| Crystal | Symmetry | Theory | Shear modulus G [GPa] | Elastic modulus [GPa] | Poisson ratio (ν) | ρ [g/cm3] | Bulk modulus B [GPa] | Universal anisotropy index A^U |
|---|---|---|---|---|---|---|---|---|
| lanthanum platinum silicide (La2Pt3Si) | Pmm2 | r2SCAN | 25.2 | 70.3 | 0.39 | 11 | 103 | 0.69 |
| BaSrPdSi | R3m | r2SCAN+rVV10 | 7.6 | 20.4 | 0.34 | 4.28 | 19.5 | 6.8 |
| indium tin sulfide (In4SnS8) | R3m | r2SCAN | 22.4 | 59.2 | 0.32 | 4.48 | 55.9 | 1.7 |
| intermetallic YScCu2Sn2 | P3m1 | r2SCAN | 59.4 | 146 | 0.22 | 6.80 | 86.9 | 0.12 |
| strontium aluminum zirconium oxide (Sr3Al2ZrO9) | P-3m1 | r2SCAN | 84.4 | 216 | 0.28 | 5.09 | 161 | 0.03 |
| scandium rhenium oxide (Sc6ReO12) | R-3 | r2SCAN | 71.8 | 190 | 0.32 | 5.01 | 179 | 1.2 |
| Sc4C2BiAs | P-6m2 | r2SCAN | 48.5 | 125 | 0.29 | 5.73 | 101 | 0.40 |
| Cd5(BO3)3Cl | Cm | r2SCAN | 31.1 | 85.2 | 0.37 | 5.66 | 107 | 0.53 |